Simulation summary

DFT-r2SCAN predicts that an O atom (bonded to 2 In and 1 Zn; 2.97 Å from the defect) at an O vacancy (charge 0; the missing O was bonded to 1 Ga and 3 Zn; nearest metals Zn at 1.7 Å, Zn at 1.8 Å, Ga at 1.8 Å, Zn at 2.6 Å and In at 3.4 Å) in amorphous InGaZnO4 (remark: such values missed their lab check; a learned potential made the glass) has a quadrupole coupling C_Q of ¹⁷O of 5.62 MHz and a field-gradient asymmetry η of 0.41.
PBEsol ΔSCF on HSE06 geometries gives an O atom (bonded to 2 Si at 1.60 to 1.65 Å with an angle of 151°; 3.9 Å from the defect's centre; 0.9 Å into the amorphous SiO2 from the interface) at a Si dangling bond (backed by three Si, a centre of the Pb family) (charge 0; spin moment 1 μB; 0.8 Å into the Si from the interface) in a stack of SiO2 on Si(111) (remark: atoms' shifts narrowly missed their lab check; one small model of the interface) an initial-state part of the O 1s shift (relative to the same atom without the defect) of -0.01 eV and a final-state (screening) part of the O 1s shift (relative to the same atom without the defect) of -0.01 eV.
optB88-vdW on rev-vdW-DF2 geometries predicts that an ordered monolayer of the phosphonic acid C11H23O3P (R-PO(OH)2 → RPO3H* + ½ H2, R = undec-10-enyl) on pristine (110) facet of Mo (remark: this kind of calculation missed its lab check) has a packing density with the lowest energy per molecule (out of 3.58, 4.09 and 4.77) of 4.77 molecules/nm².
HSE06 (partly with r2SCAN force constants) + T-matrix and Boltzmann transport gives Na on Ga's site in wurtzite GaN (P63mc) (charge -2, no free-carrier scattering, 1e20 defects/cm³, averaged over directions) (remark: the same calculation in r2SCAN missed its lab check on dopants that give free carriers; the defect's scattering is probably a little low) a lattice thermal conductivity at 300 K (with only the defect's force-constant change) of 118 W/(m K).
DFT-r2SCAN gives interstitial Ti in 4H-SiC (P63mc) (net spin 2 μB at charge +2 and 3 μB at charge +1) (remark: from an extrapolated curve; such barriers missed their lab check, and real ones can be far lower) a classical capture barrier from the configuration-coordinate curves (electron capture at charge +2) of 0.70 eV and a classical capture barrier from the configuration-coordinate curves (hole capture at charge +1) of 0.86 eV.
RPBE//rev-vdW-DF2 predicts that the reaction Ru(C2H5)Cp(CO)2(g) + 16/3 O3(g) → Ru(s) + 9 CO2(g) + 5 H2(g) (remark: this method missed its lab check, putting depositions too far uphill) has an electronic reaction energy of -39.60 eV, a reaction free energy with each gas at 1 bar (200 °C) of -44.66 eV, a reaction free energy with each gas at 1 bar (300 °C) of -45.58 eV and a reaction free energy with each gas at 1 bar (400 °C) of -46.50 eV.
ωB97M-V/SMD//B3LYP-D4 gives Si-Si bond cleavage in SiH₂(OH)-SiH₂OH (a cluster model of silicon) by HF₂⁻ in aqueous solution (1 M etchant, 3 more waters treated explicitly, associative channel) (remark: this method missed its lab check; in ωB97M-V/SMD it lies below a neighboring minimum, so is no barrier from that side) a Gibbs energy of the third transition state relative to the separated reactants (2 H transfers, 25 °C) of 50.3 kJ/mol.
r2SCAN+rVV10 gives a perovskite (SrTiO₃)_4 cell with In occupying 1 and Nb occupying 1 of the Ti positions (lowest-energy config. found, stress σ = 0, s.g. P1) (remark: not checked against measurements) a mean bond length of Nb of 1.975 Å, a shortest bond of Nb of 1.949 Å, an effective coordination number of Nb of 5.9, a largest displacement of Nb from its ideal site of 0.04 Å and a largest displacement of O from its ideal site of 0.50 Å.
harmonic transition-state theory on r2SCAN+rVV10//rev-vdW-DF2 gives cleavage of hydrogen from surface-bound CH₂C, with CHC and H both staying adsorbed, on tetragonal WSi₂(112) terminated by silicon (remark: the same calculation in rev-vdW-DF2 missed its lab check on barriers; the surface itself rearranges) a log10 of the forward rate constant in s⁻¹ (200 °C) of 2.9, a log10 of the forward rate constant in s⁻¹ (300 °C) of 4.7 and a log10 of the forward rate constant in s⁻¹ (400 °C) of 5.9.
HSE06 + Boltzmann transport with a constant relaxation time gives cubic La₄Rh₃ (I4̄3d) (at the r2SCAN equilibrium geometry) (remark: the same calculation in r2SCAN missed its lab check on Hall coefficients for a constant mean free path) an ordinary weak-field Hall coefficient at 295 K (negative if electron-like) of -1.07 ×10⁻¹⁰ m³/C.
ωB97X-D3(BJ) gives gaseous TeBr(NH2) (name: amidobromotellurium) a Te-Br distance of 2.493 Å, a Te-N distance of 1.971 Å and a Br-Te-N angle of 102 degrees.
DFT-HSE06 predicts that interstitial P (Pᵢ) in 2H-MoTe₂ (P6₃/mmc) has a distance from the P atom to its nearest neighbour, Mo (charge +1) of 2.29 Å and a distance from the P atom to its nearest neighbour, Mo (charge 0) of 2.30 Å.
r2SCAN+rVV10 predicts that the reaction Si-O + HF → Si-F + H-O of one molecule with one Si-O bond in Al₂SiO₅ glass (for one 1.57 Å Si–O bond chosen for a low-energy transition state, attacked Si bonded to 4 O, leaving O bonded to 1 Si and 1 Al with a bond angle of 121°) (remark: barely checked against measurements; a learned potential made the glass; other bonds change too; probably about 0.2 eV too low, to judge by coupled cluster on molecules; the search is unsure in glasses with a metal; the attacked bond doesn't fully break) has a transition-state energy (relative to the free gas and the empty glass) of -0.28 eV and an activation barrier (from the molecule's lowest state beside the bond) of 0.10 eV.
r2SCAN+rVV10 predicts that SiMe3(NMe2) adsorbed on chlorinated rutile TiO2(110), with 2.6 terminal Cl and 2.6 bridging Cl per nm² (adsorbed without dissociation, 0.87/nm²) (remark: the gap nearly closes, so it's sensitive to the cell and method) has a shortest bond from adsorbate C to surface Ti of 2.90 Å and a largest change in Si-C bond length on adsorption of 0.023 Å.
LAK with a full core hole on r2SCAN geometries predicts that an O atom (neighbours In at 2.09 Å (which has 6 O), In at 2.14 Å (6 O), In at 2.18 Å (6 O), In at 2.48 Å (5 O)) in amorphous In-Ga-Zn oxide (In:Ga:Zn = 3:1:1) (defect-free, quenched sample 4, 1 eV broadening, energy scale calibrated to ZnO's measured peak) (remark: such values missed their lab check; a learned potential made the glass) has an onset of the O K-edge absorption (where the cross-section reaches 0.25 Mb) of 531.37 eV, a centroid of the O K-edge absorption (over 528 to 548 eV) of 538.25 eV, a peak energy of the O K-edge absorption (1st of 2 peaks) of 532.9 eV and a peak energy of the O K-edge absorption (2nd of 2 peaks) of 537.9 eV.
rev-vdW-DF2//r2SCAN+rVV10 predicts that the etch step (*O)2SiF2 + H2O(g) → (*O)SiF2(OH) + *OH (H2O breaking the Si-O back bond) on fluorine-terminated (0001) surface of α-quartz SiO₂ (9.7 F atoms per nm²) (in-plane cell area of 1.44 nm²) (remark: not checked against measurements) has an adsorption energy before reaction (negative if bound) of -0.28 eV and a reaction energy (from the separated reactants to the product) of -0.15 eV.
DFT-r2SCAN gives γ-MoC (P6̄m2) (at the r2SCAN equilibrium geometry) a ballistic conductance per area (across the (0001) plane) of 0.337 ×10¹⁵ S/m², a ballistic conductance per area (across the (10-10) plane) of 0.437 ×10¹⁵ S/m², a ballistic conductance per area (across the (11-20) plane) of 0.440 ×10¹⁵ S/m² and a ballistic conductance per area (across the (10-11) plane) of 0.441 ×10¹⁵ S/m².
transition-state theory on optB88-vdW//r2SCAN+rVV10 predicts that Mo(CO)6 adsorbed on a full inhibitor layer of methanesulfonic acid (bound by MeSO3H → CH3SO3* + ½ H2; 6.1 per nm²) on bare W(110) (1.48 nm² cell, gas at 10 Pa) (remark: not checked against measurements; with estimated vibrations) has a log10 of the equilibrium fractional coverage by the intact molecule, ignoring reactions (250 °C) of -8.8.
DFT-r2SCAN predicts that amorphous indium zinc oxide (In:Zn = 1:1 in atomic ratio) with interstitial hydrogen (charge: +1, species: hydroxyl, metal neighbors of O: Zn 1.98 Å, In 2.15 Å, Zn 2.20 Å, H to next O: 1.69 Å) (remark: a learned potential made the glass; this method's wavenumbers just missed their lab check) has a harmonic O-H stretch wavenumber of 2958 cm-1, a O-H bond length of 1.004 Å and a Bader charge of H of 0.63 e.
r2SCAN+rVV10 gives single Zn atom on free-standing monolayer 1H-MoS₂ with a V_MoS3 vacancy complex (one Mo and three neighbouring S, cut from the upper face) (as adsorbed, bottom-side approach) a Bader charge of Zn of 0.61 e, a Hirshfeld moment of Zn of 0.00 μB, a net spin moment of 0 μB, a shortest Zn-S distance of 2.27 Å and a shortest Zn-Mo distance of 2.83 Å.
TASK on r2SCAN geometries gives GaAs (F-43m) with Sn on 1.56% of the Ga sites (3.4×10²⁰ cm⁻³) (periodic array of neutral dopants, at the undoped r2SCAN lattice, no spin-orbit coupling) (remark: not checked against measurements) a shift of the valence band edge on doping (aligned at the host's cores) of -0.019 eV, a spectral weight kept by the valence band edge of 100 %, a share of the valence band edge on Sn of 0.3 %, a shift of the conduction band edge on doping (aligned at the host's cores) of -0.067 eV, a spectral weight kept by the conduction band edge of 88 % and a share of the conduction band edge on Sn of 4.5 %.
PBE0-D3(BJ)//ωB97X-D3(BJ) gives the CF₃CFCFO + F⁻ channel of DEA to gaseous C₂F₅COF (parent molecule: pentafluoropropionyl fluoride) (remark: not checked against measurements) a thermochemical threshold energy at 0 K of 1.16 eV.
B3LYP-D4/C-PCM gives the third saddle point on the path by which H₃PO₄ cleaves the Si–N bond of the silicon nitride model compound Si(NHSiH₃)₂(NH₂)-NHSiH₃ in water (3 further explicit waters, etchant at 1 mol/L, associative path; at this point: Si-N breaks) a Si-N distance (bond to the leaving group) of 2.564 Å and a magnitude of the imaginary frequency of 141 cm-1.
rev-vdW-DF2 predicts that Co substitutional at the W site of freestanding single-layer 2H-WS₂ (remark: such values missed their lab check) has a transition level above valence band (0/-1) of 1.29 eV, a transition level below conduction band (0/-1) of 0.58 eV, a transition level relative to the vacuum level (0/-1) of -4.64 eV, a transition level above valence band (-1/-2) of 2.28 eV, a transition level below conduction band (-1/-2) of -0.42 eV and a transition level relative to the vacuum level (-1/-2) of -3.65 eV.